compound; symmetry; theory; electronic DOS in a window of about ±0.2 eV centered on the Fermi energy [states/eV per atom]; average Fermi velocity [10⁵ m/s]
CoCrMn2; Pmm2, no. 25; SCAN; 1.148; 2.708